As₃Ba₂SbTh₂ [R-3m]; the study of doping limits (r2SCAN+rVV10, against HSE06's band edges); lowest Fermi level attainable by p-type doping, referenced to the VBM 0.42 eV; n-type doping limit (E_CBM − EF) -0.79 eV
Ruddlesden-Popper Fe₂O₆Sr₃, transition: Néel; r2SCAN+U fit to orders; MFA antiferromagnetic transition temperature T_N by energy-mapping analysis 745 K; Curie-Weiss temperature from energy mapping -867 K; spin-wave bandwidth from exchange constants fitted to magnetic orderings 77 meV; magnon velocity from energy mapping 32.1 km/s
orthorhombic perovskite barium cerate [Pnma]; r2SCAN+U; formation energy -3.52 eV/atom [expt.: formation enthalpy -1686.5 kJ/mol (298.15 K, calorimetry)]
H₄LiPd₃ [Pm-3m]; DFT-r2SCAN; mass density 8.33 g cm⁻³; decomposition energy (negative if stable) 28 meV per atom; cohesive energy per atom 3.12 eV/atom; density of states at the Fermi level 0.27 per eV per atom
calcium thioaluminate [I422]; an estimate of Ce³⁺'s light (r2SCAN+U ΔSCF and a learned potential's force constants); predicted Stokes shift ΔS of the Ce³⁺ activator 0.07 eV; predicted full width at half maximum of each of the two Ce³⁺ emission sub-bands at 300 K 103 meV
CMgSc₂ [R-3m]; DFT-r2SCAN; average volume per atom 19.6 Å^3/atom
Cu₂MgNa₂Te₄Zn [Pm]; DFT-r2SCAN; average volume per atom 25.5 Å^3/atom
BaMg₄Mn₂Pd₄Rh₃Sr [Cm]; r2SCAN+rVV10; formation energy -0.50 eV/atom
Ba₅O₆₆SiTa₂₄ [P1]; DFT-r2SCAN; magnetization M 0.00 μB per atom
Cu₄S₃Zn [I-4m2]; DFT-r2SCAN; mass density 5.50 g cm⁻³; decomposition energy (negative if stable) 106 meV per atom; cohesive energy per atom 3.54 eV/atom
body-centered cubic barium; r2SCAN+rVV10; magnetization M 0.00 μB per atom
Zn35PtTe36 [Pmm2]; r2SCAN+rVV10 (remark: the magnetic order is undecided); magnetization M 0.00 μB per atom
BGe₃Ta₅ [P6₃/mcm]; DFT-r2SCAN; mass density 13.81 g cm⁻³; decomposition energy (negative if stable) 12 meV per atom; cohesive energy per atom 6.90 eV/atom; density of states at the Fermi level 0.43 per eV per atom
Ag₄Al₅Cu₄Ni₂(0 0 1) surface [I4/mmm], no spin; DFT-r2SCAN; surface energy σ 0.97 J/m^2
BaCu₂O₄ [Fmmm]; r2SCAN+U; magnetization M 0.00 μB per atom
As₅Mo₃Te₂ [I4/mmm], Hᵢ center; r2SCAN+rVV10, against HSE06's band edges; formation energy of H_i⁺ at the VBM 0.80 eV